Computed values

We ran transition-state theory on r²SCAN+rVV10 on the reaction Si-O + HBr → Si-Br + H-O of one molecule with one Si-O bond in Si<sub>40</sub>O<sub>70</sub> model of amorphous SiOₓ with x = 1.75 (one Si–O–Si linkage of 129° picked for low TS energy, reacting bond 1.63 Å, with 3 O and 1 Si on the attacked Si and 2 Si on the leaving O) (remark: not checked against measurements; the glass is a bond-switching model; may be several orders of magnitude too high; the highest of 2 saddles; rough, as the saddle's unstable mode wasn't resolved; no tunnelling or back reaction) and found that its log10(k/s⁻¹) at 25 °C, with the molecule already next to the bond is -7.5 and its log10(r/s⁻¹) for the per-bond rate r at 25 °C and an equilibrium gas pressure of 1 bar is -7.9. We ran rev-vdW-DF2 + harmonic transition-state theory on F diffusion into the Ir(111) surface (the most weakly bound atom of an adsorbed layer of 5.2 F atoms/nm² (3 per cell), with the others left on the surface, from its most stable site on the surface to that 2.15 to 4.3 Å deep) (remark: not checked against measurements; metastable, as a structure with another adatom moved lies lower; rough, as the saddle is mainly a motion of other atoms; the saddle leads to a state with a displaced host atom; the saddle leads to a state with another adatom moved) and found that its lg(k/s⁻¹) at 200 °C is -57.5, its lg(k/s⁻¹) at 300 °C is -45.3 and its lg(k/s⁻¹) at 400 °C is -36.7. We ran RPBE + harmonic transition-state theory on rescaled rev-vdW-DF2 geometries and vibrations on out-diffusion of H toward the Mo/Si-terminated t-MoSi<sub>2</sub>(110) surface (1.9 H/nm², subsurface (≤ 2.15 Å deep) → surface, most stable site of each, w/o tunneling) (remark: not checked against measurements) and found that its lg(k/s⁻¹) at 200 °C is 11.3, its lg(k/s⁻¹) at 300 °C is 11.7 and its lg(k/s⁻¹) at 400 °C is 11.9. When the reaction La-O + H2 → La-H + H-O of one molecule with one La-O bond in non-crystalline LaAlO<sub>3</sub> (one scissile bond of 2.79 Å picked for a low-energy TS, attacked La centre bearing 6 O, departing O bearing 4 La at 87°, 127° and 130° to the scissile bond) is calculated with transition-state theory on r²SCAN+rVV10 (remark: not checked against measurements; a learned potential made the glass; may be several orders of magnitude too high; the search is unsure in glasses with a metal; the attacked bond doesn't fully break; no tunnelling or back reaction), the log10(k/s⁻¹) at 25 °C, with the molecule already next to the bond is 6.6 and the log10(r/s⁻¹) for the per-bond rate r at 25 °C and an equilibrium gas pressure of 1 bar is 0.4.